- HfO2/SiO2 gate stack on Si0.75Ge0.25(001) biaxially strained to Si, Si dangling bond (backed by one Ge, one O and one Si) with added O (charge -1; 0.3 Å into the amorphous SiO2 from the Si0.75Ge0.25/SiO2 interface at the channel's upper face; nearest its centre are O at 0.8 Å, Si at 0.8 Å and O at 2.0 Å) in a stack: PBEsol on HSE06 geometries (remark: atoms' shifts narrowly missed their lab check; one small model of the interface; the alloy is an ordered stand-in) initial-state O 1s binding-energy shift caused by the defect (one atom 3.8 Å from the defect's centre) -0.32 eV, initial-state Si 2p binding-energy shift caused by the defect (one atom 3.8 Å from the defect's centre) -0.85 eV, initial-state O 1s binding-energy shift caused by the defect (one atom 4.0 Å from the defect's centre) -0.61 eV, initial-state Si 2p binding-energy shift caused by the defect (one atom 4.0 Å from the defect's centre) -0.20 eV, initial-state Ge 2p binding-energy shift caused by the defect (one atom 4.3 Å from the defect's centre) -0.10 eV, initial-state Ge 2p binding-energy shift caused by the defect (one atom 4.4 Å from the defect's centre) -0.09 eV
- α-Ga2O3 (R-3c) with W on 3.12% of the Ga sites (1.3×10²¹ cm⁻³), periodic array of neutral dopants, at the undoped r2SCAN lattice, site symmetry 3, no spin-orbit coupling: HSE06 on r2SCAN geometries (remark: not checked against measurements) mean energy of the minority-spin W d level in the conduction band (above the valence band edge) 7.51 eV, bottom of the minority-spin W d level in the conduction band (above the valence band edge) 7.41 eV, top of the minority-spin W d level in the conduction band (above the valence band edge) 7.62 eV, filling of the minority-spin W d level in the conduction band 0.0 %, share on W of the minority-spin W d level in the conduction band 65 %
- 2×1-reconstructed clean Si(001) surface at −3.0% biaxial in-plane strain, reaction Bi (adatom) + Si (top layer) → Bi (top layer) + Si (adatom) (an adatom's exchange into the top layer), 2.22 nm² slab cell: r2SCAN+rVV10 (remark: not checked against measurements) activation barrier 1.33 eV, reverse barrier 1.28 eV
- isolated W adatom on 2 ML of pseudomorphic Pd on Ru(0001): RPBE (remark: not checked against measurements; the added element's arrangement is assumed) hopping diffusion barrier in the easiest direction 0.177 eV, barrier for exchange with a surface atom 0.521 eV
- amorphous HfO2/amorphous SiO2 heterostructure, O atom (bonded to 1 Si at 1.62 Å and 1 Hf at 1.98 Å with an angle of 130°; 2.4 Å from the defect's centre; 1.5 Å into the amorphous SiO2 from the interface) at interstitial H (charge -1; 1.5 Å into the amorphous SiO2 from the interface) in a stack: r2SCAN ΔSCF on HSE06 geometries (remark: atoms' shifts narrowly missed their lab check; one small model of the interface; includes this model's interface dipole) core-level O 1s binding-energy shift (relative to the mean line inside the amorphous HfO2 without the defect) -0.31 eV
- elementary step Si2H6* → SiH3SiH2* + H* on CoSi(100) (Co/Si termination) precovered with 1.9 ethylcyclopentadienyl (EtCp) per nm², simulation cell of 1.56 nm² in the surface plane: rev-vdW-DF2 (remark: this method missed its lab check on clean surfaces' barriers; the clean surface's value is doubtful; the clean surface's cell may differ in width) energy of the transition state less that on the clean surface, both relative to the gas -0.07 eV
- near-interface O vacancy in Al2O3/Ge(001), 0.4 Å into the amorphous Al2O3 film, measured from interface 1 (top (001) surface of Ge in contact with Al2O3), mixed-coordination site (1 Al, 2 Ge): TASK (remark: one site in one model; shallow levels aren't counted) stable charge across the gap of Ge 0.00 e
- O_ad on the (100) face of Rh, O at its most stable site, 1.7 atoms/nm²: rev-vdW-DF2 vibrational frequency of O in the fixed host (lowest of three modes) 179 cm⁻¹, vibrational frequency of O in the fixed host (middle of three modes) 184 cm⁻¹, vibrational frequency of O in the fixed host (highest of three modes) 376 cm⁻¹
- a-C:H (36% H) containing one added W atom, charge +1, Fermi level at the gap centre, ⟨lowest-energy site⟩ averaged over the simulation cells: r2SCAN (remark: not checked against measurements; the glass is a bond-switching model; the glass settled further in some cells) solution energy (against bulk W) 4.10 eV, solution energy (against a free W atom) -3.82 eV
- O diffusion along the Σ5 (001) twist grain boundary in bcc W: RPBE (remark: the same calculation in r2SCAN missed its lab check) segregation energy from its most stable site in bulk W (negative if bound) -2.90 eV
- reaction Ni(dmap)2* → Ni(CH3N(CH3)CH2C(CH3)O)(dmap)* + H* on Al/Ni-terminated NiAl(110) precovered with 1.2 dmap per nm², 1.64 nm² cell, dmap: 1-dimethylamino-2-propoxide: rev-vdW-DF2 (remark: this method missed its lab check on clean surfaces' barriers; the layer has a lower arrangement that the search missed; the search may have missed a lower arrangement of the layer; the clean surface was searched harder than the layer) energy of the transition state less that on the clean surface, both relative to the gas 0.54 eV
- a shorted capacitor of polar (Pca21) Hf0.5Zr0.5O2 (111) between Ir(111) electrodes, 6 cation planes thick, ordered alloy, fcc Ir strained to fit the film, abrupt single-domain model, polarization counted from cubic fluorite, with 1/2 N added for each outermost cation at its top interface, polarized away from the top interface, at the interface that the polarization points away from: r2SCAN+rVV10 (remark: not checked against measurements) areal density of contacts from the film's Hf to the electrode's Ir 8.8 per nm², shortest length of contacts from the film's Hf to the electrode's Ir 3.34 Å, mean length of contacts from the film's Hf to the electrode's Ir 3.54 Å, areal density of contacts from the film's Zr to the electrode's Ir 6.6 per nm², shortest length of contacts from the film's Zr to the electrode's Ir 3.52 Å, mean length of contacts from the film's Zr to the electrode's Ir 3.65 Å